Calculated properties

Formula & Symmetry & System & Functional & Remark & Result \\
\hline
monoclinic MoNb3 & C2/m, monoclinic & - & GGA-PBEsol & - & volume per atom 16.9 Å^3/atom \\
trigonal NbTaSi3C5 & P3m1, trigonal & at 3 GPa & HSE06 & - & theoretical E_gap 0.00 eV \\
YNiRh & P-6m2 & - & HISS & without LO-TO splitting & maximum zone-center phonon frequency (no LO-TO splitting) 300 1/cm \\
rhombohedral GdOF & - & - & SevenNet-0 (machine-learned potential) & - & volume per atom 14.2 Å^3/atom \\
triclinic BiInCs2IBr5 & P1, triclinic & - & DD-r2SCANH+SOC & doubtful: the k-mesh, or the interpolation on it, may be too coarse & theoretical E_gap 0.37 eV \\
hexagonal Hf2SiO & P63/mmc, hexagonal & +1.5% biaxial strain in the (0001) plane & SG4 & - & volume per atom 14.4 Å^3/atom \\
rhombohedral CuCN & R3m, rhombohedral & on the lattice of AgCN & HSE06+D3 & without LO-TO splitting & maximum zone-center phonon frequency (no LO-TO splitting) 2177 1/cm \\
monoclinic GaAlMg2Li2O6 & C2, monoclinic & - & HSE06 & - & average nearest-neighbor distance at the 6-coordinate Al site 1.945 Å \\